Calculated properties

* bare wurtzite ZnO(10-10), surface Zn atom (bonded to 3 O, and to Cl of the adsorbate; level with the adsorbate-free surface's top heavy atom; Zn-O 1.94 to 2.08 Å, Zn-adsorbate Cl 2.29 Å) beside reacted HCl (split into Cl (on Zn) and H (on O)), coverage 0.75 per nm²: HSE06 ΔSCF on r²SCAN+rVV10 geometries (remark: its lab check passed, but had no case like this; other products may be lower) XPS chemical shift of Zn 2p3/2 from the substrate component 0.91 eV